DFT results

Within r2SCAN, interstitial O in amorphous Ga-Zn oxide (Ga:Zn = 1:1) (remark: a learned potential made the glass; not checked against measurements, and a related check on crystals missed) is found to have a standard deviation over sites of the transition level (0/-2) of 0.19 eV and a standard deviation over sites of the transition level above valence band (0/-2) of 0.21 eV.
an O vacancy holding one H in amorphous In-Si oxide (In:Si = 5:1) was studied in HSE06 (remark: a learned potential made the glass; not checked against measurements; the RPA puts such levels lower in energy; some of its traps are shallow in r2SCAN, and may ionise in a larger cell; leaves out sites that trap nothing; at some sites another trap is over 1 eV lower), where its standard deviation over sites of the transition level (+1/-1) equals 0.34 eV and its standard deviation over sites of the transition level (+1/-1, after any downhill hop at each charge) equals 0.33 eV.